{"formula": "self-trapped holes (a peroxide at charge +2) in amorphous In-Ga-Zn oxide (In:Ga:Zn = 2:1:3)", "xc": "HSE06 (relaxed in HSE06)", "remark": "a learned potential made the glass; not checked against measurements, and a related check on crystals missed", "std. dev. of the (+2/0) CTL over VBM sites [eV]": 0.19, "std. dev. of the (+2/+1) CTL over VBM sites [eV]": 0.29}